formula  space group  case  theory  result  experiment
La4Cu2Te3  C2/m  -  DFT (r2SCAN)  theoretical density 6.57 g/cm³; decomposition energy (negative if stable) 14 meV atom⁻¹; atomisation energy per atom 4.64 eV/atom; total density of states (TDOS) at EF 0.56 per eV per atom  -
orthorhombic N2O3  P2_12_12_1  -  HSE06+D3  calculated Eg 2.9 eV  -
hexagonal Ta36Si17C18Sb  P-6m2  -  DFT (r2SCAN)  mean atomic volume 14 Å³ per atom  -
monoclinic V6MoSe14  Cm  -  r2SCAN+D4  theoretical density 5.80 g/cm³; decomposition energy (negative if stable) 15 meV atom⁻¹  -
zinc-blende AlAs  -  -  hybrid DFT (HSE06)  ΔHf -0.6 eV/atom  formation enthalpy = -120 kJ/mol
Mg3WO6  R3  -  hybrid DFT (HSE06)  mean atomic volume 10 Å³ per atom  -
Zn6Ti13O32  P2/m  -  hybrid DFT (HSE06)  ΔHf -2.8 eV/atom  -
orthorhombic Tl2CS3  Cmcm  (311) surface  r2SCAN+rVV10  surface energy σ 0.2 J/m²  -
monoclinic Cu3AlSiSe5  Cc  (010) surface  DFT (r2SCAN)  surface energy σ 0.2 J/m²  -
monoclinic La2Hf3N6  C2/m  (10-1) surface  DFT (r2SCAN)  surface energy σ 0.9 J/m²  -
alpha-MoO3  Pnma  -  DFT (r2SCAN)  theoretical density 4.60 g/cm³; decomposition energy (negative if stable) 28 meV atom⁻¹; atomisation energy per atom 5.58 eV/atom  density = 4.71 g/cm³ (molybdite, 299 K, X-ray density), cohesive energy = 5.5367 eV per atom (rhombic, 0 K)
tetragonal La2InH2  I4/mmm  -  r2SCAN+rVV10  theoretical density 6.21 g/cm³; decomposition energy (negative if stable) -19 meV atom⁻¹; atomisation energy per atom 3.89 eV/atom; total density of states (TDOS) at EF 0.29 per eV per atom  -